With HSE, we obtain for GaAlNP [R3m] a heat of formation of -0.46 eV atom⁻¹.
Calculations on Ag2CO3 [P21/m] (+0.75% biaxial strain in the (010) plane) with HSE yield a calculated direct gap E<sub>g</sub>,dir of 2.832 eV, an elastic strain energy of 0.280 meV/atom and an average in-plane stress (σ<sub>xx</sub> + σ<sub>yy</sub>)/2 (tensile > 0) of 0.453 GPa.
With SevenNet-0 (machine-learned potential), we obtain for LaBiAl<sub>2</sub>O<sub>6</sub> [Imm2] (under uniaxial strain of -1.5% in the [100] direction) a lowest q = 0 optical phonon frequency ν<sub>opt</sub> (minus sign if imaginary) of -28.92 cm-1.
With HSE, we obtain for AuRh<sub>3</sub> [P-6m2] (lattice parameters set to IrRh<sub>3</sub> values) a calculated electronic band gap of 0.00 eV.
Calculations on CoFe<sub>2</sub>Cu<sub>2</sub> [P2/m] with PET-OMat-S (machine-learned potential) yield a shear modulus (VRH average) of 62.69 GPa, an aggregate Young's modulus Y (VRH) of 166.5 GPa, a highest phonon frequency at q = 0 for the cell used in the calculation of 275.9 cm-1, a ν (Hill average) of 0.328, a longitudinal sound speed in the polycrystalline material of 5.358 km s⁻¹ and a polycrystalline shear wave velocity of 2.712 km s⁻¹.
With HISS, we obtain for WTaC<sub>2</sub> [Pmm2] a lowest q = 0 optical phonon frequency ν<sub>opt</sub> (minus sign if imaginary) of 149.1 cm-1.
With r²SCAN, we obtain for K<sub>2</sub>Mg<sub>3</sub>SnP<sub>4</sub> [C222] (remark: doubtful) a hole conductivity effective mass (directional harmonic mean) of 0.713 m_0.
Calculations on MgAg<sub>2</sub>SiSe<sub>4</sub> [I-42m] (uniaxial [001] strain of +3%, laterally clamped) with HSE yield a lowest q = 0 optical phonon frequency ν<sub>opt</sub> (minus sign if imaginary) of 44.19 cm-1.